- Ge dangling bond (backed by three Ge) with added F near the interface of GeO2 on Ge(001) (model 2), 0.0 Å into the Ge from interface 2: HSE06 hybrid DFT (remark: one site in one model; the site was built around H, so may be tight; a lower structure may be missing; not checked against measurements) passivation reaction energy (negative if exothermic) exchanging atoms with F2 molecules (Fermi level at mid-gap of Ge) -3.18 eV, passivation reaction energy (negative if exothermic) from HF, releasing 1/2 H2 (Fermi level at mid-gap of Ge) -0.27 eV
- substitutional carbon (C_O) with additional fluorine near the a-HfO₂/a-InGaZnO₄ heterointerface, 6.1 Å into the amorphous InGaZnO4 from interface 1: HISS (remark: one site in one model; includes a wider rearrangement of the stack; an unsure charge correction; not checked against measurements) passivation reaction energy (negative if exothermic) exchanging atoms with F2 molecules (Fermi level at mid-gap of amorphous InGaZnO4) -2.17 eV, passivation reaction energy (negative if exothermic) from HF, releasing 1/2 H2 (Fermi level at mid-gap of amorphous InGaZnO4) 0.87 eV
- F added to a threefold-coordinated C atom (bonded to three Si) near the interface of SiO₂ with the polar surfaces of 4H-SiC (model 2), 0.9 Å into the 4H-SiC from interface 2, the C face, (000-1), of 4H-SiC against SiO2: HSE06 hybrid DFT (remark: one site in one model; the site was built around H, so may be tight; a lower structure may be missing; not checked against measurements) passivation reaction energy (negative if exothermic) exchanging atoms with F2 molecules (Fermi level at mid-gap of 4H-SiC) -2.74 eV, passivation reaction energy (negative if exothermic) from HF, releasing 1/2 H2 (Fermi level at mid-gap of 4H-SiC) 0.17 eV
- an O vacancy with added F near the interface of Al2SiO5 on GaN(0001), 1.1 Å into the amorphous Al2SiO5 from interface 2, the N face, (000-1), of GaN against Al2SiO5: HSE06 hybrid DFT (remark: one site in one model; a lower structure may be missing; not checked against measurements) passivation reaction energy (negative if exothermic) exchanging atoms with F2 molecules (Fermi level at mid-gap of GaN) -4.38 eV, passivation reaction energy (negative if exothermic) from HF, releasing 1/2 H2 (Fermi level at mid-gap of GaN) -1.47 eV
- substitutional nitrogen (N_O) with additional fluorine near the a-HfO₂/a-In₂O₃ heterointerface, 5.5 Å into the amorphous In2O3 from interface 1: HSE06 hybrid DFT (remark: one site in one model; includes a wider rearrangement of the stack; an unsure charge correction; its depth differs with its charge; not checked against measurements) passivation reaction energy (negative if exothermic) exchanging atoms with F2 molecules (Fermi level at mid-gap of amorphous In2O3) -2.41 eV, passivation reaction energy (negative if exothermic) from HF, releasing 1/2 H2 (Fermi level at mid-gap of amorphous In2O3) 0.49 eV
- an O vacancy with added F near the interface of HfSiO4 on Si(001), 0.4 Å into the amorphous HfSiO4 from interface 1, the upper (001) face of Si against HfSiO4: HSE06 hybrid DFT (remark: one site in one model; not checked against measurements) passivation reaction energy (negative if exothermic) exchanging atoms with F2 molecules (Fermi level at mid-gap of Si) -4.52 eV, passivation reaction energy (negative if exothermic) from HF, releasing 1/2 H2 (Fermi level at mid-gap of Si) -1.62 eV
- an O vacancy with added 2 F near the interface of amorphous La2O3 on amorphous SiO2, 1.8 Å into the amorphous La2O3 from interface 1: r2SCAN meta-GGA (remark: one site in one model; the defect moves or rebonds away from this site; a lower structure may be missing; includes a wider rearrangement of the stack; not checked against measurements) passivation reaction energy (negative if exothermic) exchanging atoms with F2 molecules (Fermi level at mid-gap of amorphous La2O3) -9.46 eV, passivation reaction energy (negative if exothermic) from 2 HF, releasing H2 (Fermi level at mid-gap of amorphous La2O3) -3.82 eV
- an O vacancy with added F near the interface of orthorhombic Hf0.5Zr0.5O2(100) on amorphous SiO2, 1.8 Å into the orthorhombic Hf0.5Zr0.5O2 from interface 1: r2SCAN meta-GGA (remark: one site in one model; the defect moves or rebonds away from this site; not checked against measurements) passivation reaction energy (negative if exothermic) exchanging atoms with F2 molecules (Fermi level at mid-gap of orthorhombic Hf0.5Zr0.5O2) -3.44 eV, passivation reaction energy (negative if exothermic) from HF, releasing 1/2 H2 (Fermi level at mid-gap of orthorhombic Hf0.5Zr0.5O2) -0.62 eV
- O vacancy with added F near the amorphous ZrO₂/amorphous SiO₂ interface, 0.3 Å into the amorphous ZrO2 from interface 1: HISS (remark: one site in one model; a lower structure may be missing; not checked against measurements) passivation reaction energy (negative if exothermic) exchanging atoms with F2 molecules (Fermi level at mid-gap of amorphous ZrO2) -4.76 eV, passivation reaction energy (negative if exothermic) from HF, releasing 1/2 H2 (Fermi level at mid-gap of amorphous ZrO2) -1.72 eV
- a Se vacancy with added 2 F near the interface of amorphous Al2O3 on monolayer WSe2, 1.6 Å into the monolayer WSe2 from interface 1: HISS (remark: one site in one model; includes a wider rearrangement of the stack; not checked against measurements) passivation reaction energy (negative if exothermic) exchanging atoms with F2 molecules (Fermi level at mid-gap of monolayer WSe2) -7.75 eV, passivation reaction energy (negative if exothermic) from 2 HF, releasing H2 (Fermi level at mid-gap of monolayer WSe2) -1.66 eV